When hcp Zn (space group P6_3/mmc) is calculated with RPBE (remark: not checked against measurements), the λ is 0.622, the a-axis transport EPC constant is 0.473, the transport electron-phonon coupling constant λtr along c is 0.824 and the ω_log is 8.00 meV. As measured, Zn (P63/mmc) has an electron–phonon coupling constant of 0.38 (by McMillan's formula, from measured Tc with mu* = 0.13).
We ran r2SCAN + Boltzmann transport on AuGa2 (space group Fm-3m) (remark: this method missed its lab check) and found that its phonon-limited electron mean free path at 295 K, calculated as ρλ divided by the phonon-limited resistivity is 10.3 nm and its electronic mean free path at 295 K, weighted by contribution to the current is 11.2 nm.
When a surface Mo atom (bonded to 10 Mo, and to C and O of the adsorbate; 0.1 Å above the adsorbate-free surface's top heavy atom; one of 2 alike) beside intact adsorbed CO on bare Mo(110) (coverage 0.89 per nm²) is calculated with PBEsol ΔSCF on r2SCAN+rVV10 geometries, the Fermi-referenced Mo 3d5/2 XPS binding energy calibrated to a single measured peak is 227.80 eV and the binding energy offset of the molybdenum 3d5/2 photoemission peak from the substrate's own peak is -0.09 eV.
When the reaction In* + 3 F* + Si(CH3)3(OCH3)(g) → In vacancy + InF2(OCH3)(g) + SiF(CH3)3(g) at a top In atom (originally bonded to 3 O and 3 F) on fluorine-terminated bixbyite-type In2O3(111) with a F surface density of 3.4 nm⁻² (1.78 nm² cell) is calculated with rev-vdW-DF2//r2SCAN+rVV10 (remark: r2SCAN+rVV10 missed its lab check on which materials etch), the overall reaction energy per removed atom is 5.27 eV.
When the gas-phase dissociative ionization e⁻ + BH(OH) → B(OH) + H⁺ + 2 e⁻ is calculated with ωB97M-V//ωB97X-D3(BJ) (remark: not checked against measurements), the thermochemical reaction threshold ΔE(0 K) is 15.67 eV.
We ran HSE06-D3(BJ)//r2SCAN+rVV10 on the etch reaction MgCl2(s) + 2 HNMe2(g) → Mg(NMe2)2(g) + 2 HCl(g) of bulk MgCl2 (space group R-3m) (remark: only r2SCAN+rVV10 has a lab check's verdict) and found that its overall reaction energy per removed atom is 6.09 eV.
When the reaction C2H4(g) → C2H4* (addition to dangling bonds; one C atom bonds to each site) at two neighbouring top atoms (bare C and bare C) on otherwise hydrogen-terminated diamond(111) (0.88 nm² cell) is calculated with r2SCAN+rVV10 (remark: this method missed its lab check on barriers; a spin crossing wasn't calculated; no saddle was found), the activation barrier from the start of the path is 0.00 eV.
When an In atom (bonded to 5 O; 3.87 Å from the defect) at an O vacancy (charge +2; the missing O was bonded to 3 In and 1 Zn; nearest metals Zn at 2.1 Å, In at 2.4 Å, In at 2.7 Å, In at 2.8 Å and Ga at 3.2 Å) in amorphous In-Ga-Zn oxide (In:Ga:Zn = 4:1:1) is calculated with LAK on r2SCAN geometries (remark: such values missed their lab check, which had only other elements; a learned potential made the glass; includes a lasting rearrangement of the glass), the indium-115 quadrupolar coupling C_Q is 198 MHz.
We ran ωB97M-V//ωB97X-D3(BJ) on gas-phase elimination of atomic hydrogen from MnH(CO)5⁺ yielding Mn(CO)5⁺ (remark: not checked against measurements; far from the other functionals; the double hybrid and the other functionals disagree) and found that its dissociation energy (T = 0 K) is 1.81 eV.
When monoclinic (P21/c) HfO2 with N on 1.56% of the anion sites and F on 1.56% of the anion sites (stress-free, Hf32O62NF cell) is calculated with r2SCAN+rVV10, the monoclinic angle is 99.4 degrees and the unit-cell volume per cation site is 34.35 Å^3.
When the Mg(NCO) + Cl⁻ channel of DEA to gaseous MgCl(NCO) is calculated with r2SCAN-D4//ωB97X-D3(BJ) (remark: not checked against measurements), the thermochemical reaction threshold ΔE(0 K) is 1.13 eV.
When the reaction SiH4(g) → SiH3* + H* (dissociative adsorption; SiH3 goes to the Ga adatom and H to the Ga rest atom) at an adatom and the nearest rest atom (bare Ga and bare Ga) on clean GaN(0001)-2×2 with Ga adatoms (1.05 nm² cell) is calculated with rev-vdW-DF2//r2SCAN+rVV10 (remark: not checked against measurements), the energy of adsorption before reaction, with negative values for bound states is -0.44 eV and the best-site reaction energy, separated reactants to product (best of the sites found) is -1.31 eV.